We ran DFT-r2SCAN on Sc2ZrGa2 (P4/mbm) and found that its absorption of a small sphere in water (400 to 700 nm) is 19 μm²/μm³ and its absorption of a small sphere in water (700 to 1350 nm) is 6.5 μm²/μm³.
When ScCuAl2 (Cmcm) is calculated with DFT-r2SCAN, the absorption of a small sphere in water (400 to 700 nm) is 14 μm²/μm³ and the absorption of a small sphere in water (700 to 1350 nm) is 4.0 μm²/μm³.
When Cu₅ZnAl (Cmcm, no. 63) is calculated with DFT-r2SCAN, the absorption of a small sphere in water (400 to 700 nm) is 25 μm²/μm³ and the absorption of a small sphere in water (700 to 1350 nm) is 2.4 μm²/μm³.
We ran DFT-r2SCAN on Ca3Cu8Zn (R3m) and found that its absorption of a small sphere in water (400 to 700 nm) is 27 μm²/μm³ and its absorption of a small sphere in water (700 to 1350 nm) is 4.3 μm²/μm³.
When TiMnAl2 (Cmcm) is calculated with DFT-r2SCAN, the absorption of a small sphere in water (400 to 700 nm) is 15 μm²/μm³ and the absorption of a small sphere in water (700 to 1350 nm) is 4.3 μm²/μm³.
When ScRhPdPt (Pmmm, no. 47) is calculated with DFT-r2SCAN, the absorption of a small sphere in water (400 to 700 nm) is 11 μm²/μm³ and the absorption of a small sphere in water (700 to 1350 nm) is 5.1 μm²/μm³.
When B2 MgTl (Pm-3m, no. 221) is calculated with DFT-r2SCAN, the absorption of a small sphere in water (400 to 700 nm) is 12 μm²/μm³ and the absorption of a small sphere in water (700 to 1350 nm) is 0.55 μm²/μm³.
We ran DFT-r2SCAN on Ba₄Re₆O₁₉ (I23, no. 197) and found that its absorption of a small sphere in water (400 to 700 nm) is 16 μm²/μm³ and its absorption of a small sphere in water (700 to 1350 nm) is 20 μm²/μm³.
We ran DFT-r2SCAN on InGa3Sn3 (P63/m) and found that its absorption of a small sphere in water (400 to 700 nm) is 3.0 μm²/μm³ and its absorption of a small sphere in water (700 to 1350 nm) is 0.83 μm²/μm³.
When Mg13Ga16 (I-43m) is calculated with DFT-r2SCAN, the absorption of a small sphere in water (400 to 700 nm) is 5.2 μm²/μm³ and the absorption of a small sphere in water (700 to 1350 nm) is 1.6 μm²/μm³.
When Ti4ZnGeC2 (P-6m2) is calculated with DFT-r2SCAN, the absorption of a small sphere in water (400 to 700 nm) is 15 μm²/μm³ and the absorption of a small sphere in water (700 to 1350 nm) is 6.0 μm²/μm³.
When MnP-type NiSi (Pnma) is calculated with DFT-r2SCAN, the absorption of a small sphere in water (400 to 700 nm) is 14 μm²/μm³ and the absorption of a small sphere in water (700 to 1350 nm) is 7.5 μm²/μm³.